DFT-r2SCAN gives Ga$_{2}$InN$_{4}$Sb [No. 111] a density of states within about 0.2 eV of the Fermi energy of 0.147 states/eV per atom. DFT-PBEsol predicts that Sn2GeSi [Pmm2] (-1.5% biaxial strain in the (001) plane) (remark: doubtful) has a density of states within about 0.2 eV of the Fermi energy of 0.068 states/eV per atom. DFT-PBE predicts that Ge$_{2}$LaPd$_{2}$ [No. 139] (+4.5% shear, axes [100] and [001]) has a density of states within about 0.2 eV of the Fermi energy of 0.565 states/eV per atom, an energy relative to the unstrained structure of 6.095 meV/atom and a shear stress of 2.166 GPa. BLYP predicts that Li$_{2}$NbSe$_{2}$ [No. 115] has a density of states within about 0.2 eV of the Fermi energy of 0.890 states/eV per atom. DFT (LDA) gives PtS$_{4}$V [No. 10] a density of states within about 0.2 eV of the Fermi energy of 0.438 states/eV per atom, a spin polarization near E$_{F}$ of 71.45 % and a largest local magnetic moment (spin contribution) of 0.945 Bohr magnetons. r2SCAN+rVV10 gives TaMoP2Cl2 [P-6m2] a density of states within about 0.2 eV of the Fermi energy of 0.626 states/eV per atom. DFT-r2SCAN gives BN$_{2}$Sb [No. 187] a density of states within about 0.2 eV of the Fermi energy of 0.380 states/eV per atom. DFT-PBE gives ZrTaNb2N4 [Pmm2] (-1% biaxial strain in the (001) plane) a density of states within about 0.2 eV of the Fermi energy of 0.342 states/eV per atom. vdW-DF-C09 gives AlBSb$_{2}$ [No. 160] (biaxial ε$_{∥}$ = +1%, (0001) plane) (remark: doubtful: the average over energy may be far from the value at the Fermi level itself, and can even change the other way) a density of states within about 0.2 eV of the Fermi energy of 0.033 states/eV per atom. optB86b-vdW gives C$_{3}$Hf$_{2}$W [No. 139] a density of states within about 0.2 eV of the Fermi energy of 0.355 states/eV per atom. DFT-r2SCAN predicts that AuIn$_{2}$Sb$_{2}$ [No. 15] has a density of states within about 0.2 eV of the Fermi energy of 0.341 states/eV per atom. DFT-PBE predicts that LiAlPb2O6 [Pmm2] (on the lattice of LiAlSn2O6) (remark: doubtful) has a density of states within about 0.2 eV of the Fermi energy of 0.119 states/eV per atom. DFT-r2SCAN predicts that B2 CuY has a density of states within about 0.2 eV of the Fermi energy of 0.541 states/eV per atom and an average v$_{F}$ of 6.389 10⁵ m/s. DFT-r2SCAN gives In2Al2O3S3 [R3] (at 15 GPa) a density of states within about 0.2 eV of the Fermi energy of 0.142 states/eV per atom. DFT (LDA) gives Ge$_{2}$PbSi [No. 115] (uniaxial strain ∥ [100]: +2.4%, transverse dimensions constant) (remark: doubtful) a density of states within about 0.2 eV of the Fermi energy of 0.052 states/eV per atom. RPBE predicts that CdCuS$_{2}$ [No. 115] (at 4 GPa) has a density of states within about 0.2 eV of the Fermi energy of 0.786 states/eV per atom and an average v$_{F}$ of 2.919 10⁵ m/s. DFT-PBEsol gives AlAsGaN [No. 187] (remark: doubtful) a density of states within about 0.2 eV of the Fermi energy of 0.030 states/eV per atom. DFT (LDA) gives CoSe$_{4}$V$_{2}$ [No. 12] (under uniaxial strain of -1% in the [100] direction) a density of states within about 0.2 eV of the Fermi energy of 0.715 states/eV per atom, an energy relative to the unstrained structure of 0.962 meV/atom and a σ (uniaxial, tension positive) of -2.042 GPa. rev-vdW-DF2 gives MoS$_{4}$Sn [No. 156] (at 8 GPa) a density of states within about 0.2 eV of the Fermi energy of 0.184 states/eV per atom. DFT-PBE predicts that Mo2PtAg [Pmm2] has a density of states within about 0.2 eV of the Fermi energy of 0.631 states/eV per atom and an average v$_{F}$ of 3.644 10⁵ m/s. DFT-PBE predicts that Ge$_{3}$Sn$_{4}$ [No. 12] (biaxial ε$_{∥}$ = +1.2%, (010) plane) has a density of states within about 0.2 eV of the Fermi energy of 0.497 states/eV per atom and an avg. in-plane stress (+ = tension) of 0.390 GPa. DFT-PBE predicts that Ti2PdNiSi4 [Pm] (at 1.5 GPa) has a density of states within about 0.2 eV of the Fermi energy of 0.438 states/eV per atom. DFT-PBEsol gives HfN$_{2}$Nb [No. 123] (under uniaxial strain of +2% in the [100] direction) a density of states within about 0.2 eV of the Fermi energy of 0.428 states/eV per atom and a σ (uniaxial, tension positive) of 5.797 GPa. DFT-r2SCAN predicts that ordered Ge$_{0.25}$Sn$_{0.75}$O [No. 25] (at 4.5 GPa) has a density of states within about 0.2 eV of the Fermi energy of 0.046 states/eV per atom.